Computed values

initially bare α-quartz SiO2(0001), closed by siloxane bridges, after adsorbing 2.8 HF per nm², 1.44 nm² cell / rev-vdW-DF2//r2SCAN+rVV10 (remark: a rebuilt layer, which a real surface needn't reach) / vacuum potential energy step change from the unmodified surface, relative to the deep-slab potential 0.11 eV